We ran r²SCAN on a (110)-oriented Ti2Te surface [I4/mmm, no. 139] (12.3 Å film) and found that its DOS within ~0.2 eV of EF is 1.109 states/eV per atom. When a (10-10)-oriented Nb2PdAl3 surface [P63/mmc, no. 194] (4.5 Å film) is calculated with vdW-DF-C09, the DOS within ~0.2 eV of EF is 0.976 states/eV per atom. We ran LDA on WC-type HfS and found that its DOS within ~0.2 eV of EF is 0.073 states/eV per atom. When the (110) surface of Ti2WAl [Fm-3m] (11.1 Å film) is calculated with r²SCAN (remark: doubtful: the average over energy may be far from the value at the Fermi level itself, and can even change the other way), the DOS within ~0.2 eV of EF is 0.897 states/eV per atom.